Computed values

GeSi(001) slab in C2/c, monoclinic, 7.2 Å film, hydrogen-capped by r²SCAN -> VBM depth below vacuum 4.68 eV
Mg4ZnO5 in R-3m, Cu substituting for Zn, 1 in 4 by GGA-PBE -> substitution energy E_sub 2.07 eV
FeCo2 intermetallic, (0001)-oriented slab, about 12 Å thick ({111} on the underlying cubic axes), with Pd for the outermost Co by GGA-PBE -> highest spin magnetic moment among all atomic sites 2.708 μB
3R-MoSe2, Cl incorporated on the Se sublattice (site 1 of 2), under -0.75% of biaxial strain in the (0001) plane, 7.14% Cl by PBE+D3(BJ) -> length of lattice vector a 3.259 Å, cell parameter along the c axis 19.04 Å, average distance from the dopant site to its 3 nearest neighbors 2.478 Å, relative change in volume per atom -0.209 %
BiRuO3 in R3c, Sn substituting for Bi, 1 in 6 by MACE-MPA-0 (machine-learned potential) -> substitution energy E_sub 0.04 eV
Co3PdSi4TiV3 in Pm, monoclinic by GGA-PBEsol -> average nearest-neighbor distance around Co (CN = 4) 2.267 Å, average nearest-neighbor distance around Pd (CN = 4) 2.352 Å
ClCs4P in Pmc21, orthorhombic, neutral Cl-on-P antisite defect, 24-atom cell, from the pure elements by PET-OMat-S (machine-learned potential) -> formation enthalpy -2.45 eV
AuC2CoSe2(010) slab in Pc, monoclinic, 5.6 Å film by GGA-PBE -> surface energy γ 0.07 J/m2
S5Sc4Se, nanosheet by r²SCAN (remark: doubtful) -> VBM depth below vacuum 6.80 eV
aluminum selenide AlSe in C2/m, monoclinic, nanosheet, 5 layers by HSE06@PBE -> computed energy gap 1.98 eV
GeSiSn in P3m1, trigonal, neutral Si vacancy (next to 3 Ge and 1 Sn), 24-atom cell by PW91 -> N(E) within ~0.4 eV of E_F 0.154 states/eV per atom
Cu3SSe3Ta in R3m, rhombohedral by PET-OMat-S+D3(BJ) (machine-learned potential) -> volume 21.1 Å³ per atom
titanium tin sulfide TiSnS4 in P-3m1, trigonal, Bi incorporated on the S sublattice (next to 3 Ti), under -1.2% of biaxial strain in the (0001) plane, 1 in 16 by DFT-LDA -> substitution energy E_sub 2.18 eV
Mo4S4Se3Te in P3m1 by PBE+D3(BJ) -> length of lattice vector a 3.238 Å, cell parameter along the c axis 25.03 Å
vanadium molybdenum nitride VMo3N4 in P-3m1, trigonal, neutral Mo vacancy (site 1 of 2), 32-atom cell, from the pure elements by RPBE (remark: doubtful: it includes the strain energy of another functional's geometry) -> formation enthalpy 1.04 eV
aluminum selenide Al2Se3 in Cc, monoclinic, (010) face, 6.7 Å film by GGA-PBEsol -> VBM depth below vacuum 5.80 eV